DFT results

We ran PBEsol on r2SCAN+rVV10 geometries on a shorted capacitor of tetragonal (P42/nmc) HfO2 (100) between Pt(110) electrodes (8 cation planes thick, clamped to the polar phase's lattice, pseudocubic indices, fourfold axis in the plane along the polar phase's long axis, fcc Pt strained to fit the film, abrupt single-domain model) (remark: not checked against measurements; the electrode is strained by up to 6.2%; the film didn't stay uniform, so its phase and any polarization are only the starting ones; an electrode reconstructed; an electrode reconstructed in the reference capacitor) and found that its energy relative to the same capacitor with the film in the polar phase is 54 meV per formula unit.